DFT results

crystal & symmetry & theory & result \\
\hline
orthorhombic ordered PbGe0.5Si0.5O3 & Pmn21 & DFT-r2SCAN & crystal density 6.19 g/cm^3; atomisation energy per atom 5.07 eV/atom \\
Mg4TlAs3 & P4/mmm & DFT-r2SCAN & ΔHf -0.58 eV/atom \\